Calculated properties

Compound	Case	Method	Remark	CQ(⁵⁵Mn) [MHz]
wurtzite GaN	Sn_Ga–Mn_Ga complex, charge +1, spin 2, about C1 symmetry, nucleus: Mn with 4 N at 1.94 to 2.06 Å, part of the defect and with the most spin	DD-PBE0 on HSE06 geometries	not checked against measurements	64.1